First-principles data

formula  system  theory  remark  result
vitreous As2Se3  one H2O molecule, at one cell's bottleneck, centred 2.43 Å from the nearest atom of the undisturbed glass, closest contact H to Se 2.66 Å, at the transition state  r2SCAN+rVV10  a learned potential made the glass; a lower path may be missing  7th highest guest harmonic frequency in the frozen-host approximation 170 cm⁻¹; 8th highest guest harmonic frequency in the frozen-host approximation 170 cm⁻¹
vitreous Zr2Al2O7  one triplet O2 molecule, at one cell's lowest site, centred 2.23 Å from the nearest atom of the undisturbed glass, closest contact O to O 2.29 Å, at rest  r2SCAN+rVV10  a learned potential made the glass; bonds of the glass change; the search can miss sites where the gas takes an electron or reacts  harmonic vibrational frequency of the guest's highest mode with the glass atoms frozen 1390 cm⁻¹; 2nd highest harmonic frequency of the guest (host atoms fixed) 290 cm⁻¹; 3rd highest guest harmonic frequency in the frozen-host approximation 250 cm⁻¹; 4th highest guest harmonic frequency in the frozen-host approximation 240 cm⁻¹; 5th highest guest harmonic frequency in the frozen-host approximation 170 cm⁻¹; 6th highest guest harmonic frequency in the frozen-host approximation 160 cm⁻¹
amorphous TiSi2O6  one Kr atom, at one cell's bottleneck, in a ring of 3 Ti, 4 Si and 7 O atoms, centred 2.19 Å from the nearest atom of the undisturbed glass, closest contact Kr to O 2.66 Å, at the transition state  r2SCAN+rVV10  a learned potential made the glass  harmonic vibrational frequency of the guest's highest mode with the glass atoms frozen 190 cm⁻¹; 2nd highest harmonic frequency of the guest (host atoms fixed) 140 cm⁻¹
amorphous La2Si2O7  one Kr atom, at one cell's bottleneck, in a ring of 5 La, 1 Si and 6 O atoms, centred 1.79 Å from the nearest atom of the undisturbed glass, closest contact Kr to O 2.61 Å, at the transition state  r2SCAN+rVV10  a learned potential made the glass; bonds of the glass change; the energy may include a settling of the glass; a lower path may be missing  harmonic vibrational frequency of the guest's highest mode with the glass atoms frozen 200 cm⁻¹; 2nd highest harmonic frequency of the guest (host atoms fixed) 150 cm⁻¹
vitreous Na2Si2O5  one N2 molecule, at one cell's bottleneck, in a ring of 3 Na, 3 Si and 6 O atoms, centred 1.04 Å from the nearest atom of the undisturbed glass, closest contact N to Na 2.43 Å, at the transition state  r2SCAN+rVV10  a learned potential made the glass; bonds of the glass change; a lower path may be missing  harmonic vibrational frequency of the guest's highest mode with the glass atoms frozen 2440 cm⁻¹; 2nd highest harmonic frequency of the guest (host atoms fixed) 290 cm⁻¹; 3rd highest guest harmonic frequency in the frozen-host approximation 260 cm⁻¹; 4th highest guest harmonic frequency in the frozen-host approximation 220 cm⁻¹; 5th highest guest harmonic frequency in the frozen-host approximation 200 cm⁻¹
amorphous GeS2  one Kr atom, at one cell's bottleneck, centred 1.94 Å from the nearest atom of the undisturbed glass, closest contact Kr to S 3.22 Å, at the transition state  r2SCAN+rVV10  a learned potential made the glass  harmonic vibrational frequency of the guest's highest mode with the glass atoms frozen 110 cm⁻¹; 2nd highest harmonic frequency of the guest (host atoms fixed) 80 cm⁻¹
vitreous GeSe2  one triplet O2 molecule, at one cell's bottleneck, centred 2.46 Å from the nearest atom of the undisturbed glass, closest contact O to Se 2.88 Å, at the transition state  r2SCAN+rVV10  a learned potential made the glass; the search can miss sites where the gas takes an electron or reacts; the top is approximate, as no saddle converged  harmonic vibrational frequency of the guest's highest mode with the glass atoms frozen 1530 cm⁻¹; 2nd highest harmonic frequency of the guest (host atoms fixed) 160 cm⁻¹; 3rd highest guest harmonic frequency in the frozen-host approximation 140 cm⁻¹; 4th highest guest harmonic frequency in the frozen-host approximation 140 cm⁻¹; 5th highest guest harmonic frequency in the frozen-host approximation 120 cm⁻¹
amorphous ZnSnO3  one H2O molecule, at one cell's lowest site, centred 1.18 Å from the nearest atom of the undisturbed glass, closest contact H to O 1.39 Å, at rest  r2SCAN+rVV10  a learned potential made the glass; bonds of the glass change; for the intact gas, which may also react with the glass; the energy may include a settling of the glass  7th highest guest harmonic frequency in the frozen-host approximation 530 cm⁻¹; 8th highest guest harmonic frequency in the frozen-host approximation 300 cm⁻¹; 9th highest guest harmonic frequency in the frozen-host approximation 260 cm⁻¹